Compound & Symmetry & System & Method & Remark & Result \\
\hline
fluorite-type AuIn$_{2}$ & - & - & r2SCAN+rVV10 & - & N(E) within ~0.4 eV of E$_{F}$ 0.318 states/eV per atom \\
AgSnSb & F-43m & (110) surface, 4.8 Å film & DFT-HSE06 & doubtful: it includes the strain energy of another functional's geometry & surface energy σ 0.4 J/m² \\
Pt$_{3}$Ti$_{2}$ (001) & No. 63 & 4.6 Å thick & DFT-HSE06 & - & calculated band-gap energy 0.0 eV \\
Ti4Ru5Al & P4/mmm & (101) surface, 8.9 Å film & DFT-r2SCAN & - & N(E) within ~0.2 eV of E$_{F}$ 0.406 states/eV per atom \\